## In2BAs3(100) slab (Imm2), film thickness 5.9 Å
PW91 results
EA: 4.38 eV